First-principles data

formula  space group  functional  absorption edge at α = 10 μm⁻¹ [eV]  optical reflectivity at a wavelength of 589 nm [%]  589 nm refractive index  193 nm refractive index  extinction coefficient at 193 nm
Zn3MgSe2Te2  Cmm2, #35  r²SCAN  3.037  23.46  2.864  1.998  2.077